Computed values

compound, case, functional, remark, result
amorphous In-Ga-Zn oxide (In:Ga:Zn = 4:2:3), "Ga atom (bonded to 4 O; 2.83 Å from the defect) at interstitial H (charge -1; as a hydroxyl; nearest metals Zn at 2.6 Å, In at 2.6 Å, In at 2.7 Å, Ga at 2.8 Å and Ga at 3.1 Å)", LAK on r2SCAN geometries, "such values missed their lab check; a learned potential made the glass; it may ionize in a larger cell; metals trap two of the electrons, and in HSE06 such forms are almost never as stable as charge +1", ⁷¹Ga QCC (C_Q) 12.9 MHz
a-InGaZnO4 at a low density of 5.24 g/cm³, "O atom (neighbours Zn at 1.97 Å (which has 4 O), In at 2.07 Å (5 O), In at 2.21 Å (6 O); 2.57 Å from the defect) at interstitial H (charge 0; as H on metal; nearest metals Zn at 1.7 Å, Zn at 1.8 Å, In at 3.0 Å, Zn at 3.1 Å and Ga at 3.5 Å)", r2SCAN, a learned potential made the glass; the structure isn't a minimum in HSE06; this form is never the stable one in HSE06, isotropic ¹⁷O hyperfine constant a_iso -22.1 MHz; principal ¹⁷O HFCC (smallest in magnitude) -10.4 MHz; principal ¹⁷O hyperfine coupling constant of intermediate magnitude -10.8 MHz; largest-magnitude principal component of the oxygen-17 hyperfine interaction -45.3 MHz
"OH-containing amorphous SiO2 (OH/Si molar ratio 1/6, cell composition Si36O75H6)", "reaction Si-OH + HF → Si-F + H2O of one molecule with one Si-OH bond, at one typical 1.61 Å bond of the attacked SiO4 unit, leaving O attached to 1 H and 1 Si, its other bond at 124° to this one", transition-state theory on r2SCAN+rVV10, not checked against measurements; the glass is a bond-switching model; the highest of 2 saddles; no tunnelling or back reaction, "base-10 logarithm of the ZPE-inclusive rate prefactor in s⁻¹ at 25 °C 13.0; log10 of the first-order rate constant in s⁻¹ at 400 °C for a molecule adjacent to the bond 3.5; log₁₀ k_eff (effective rate per bond in s⁻¹, equilibrium with 1 bar gas, 400 °C) 1.2; base-10 logarithm of the ZPE-inclusive rate prefactor in s⁻¹ at 400 °C 12.5; log10 of the first-order rate constant in s⁻¹ at 900 °C for a molecule adjacent to the bond 7.2; log₁₀ k_eff (effective rate per bond in s⁻¹, equilibrium with 1 bar gas, 900 °C) 3.0"
amorphous gallium-zinc oxide (1:1 Ga:Zn), "O atom (neighbours Ga at 1.80 Å (which has 4 O), Zn at 1.88 Å (4 O), Zn at 2.03 Å (4 O)), non-defective cell, melt-quench realization 2", r2SCAN, not checked against measurements; a learned potential made the glass, "O 1s binding energy shift without final-state effects, relative to the O average in the defect-free film -0.28 eV"